crystal, space group, case, theory, calculated band gap [eV], experimental value
ordered In0.75Ga0.25Se0.75S0.25, P3m1, (0001) in-plane biaxial strain of +1.5%, HSEsol, 0.76, -
HGaO2, P213, -, PBEsol, 2.77, "HGaO2 (α, Pnma): optical gap = 5.27 eV (direct allowed transition, sol-gel dip-coated film on quartz, UV-VIS absorption)"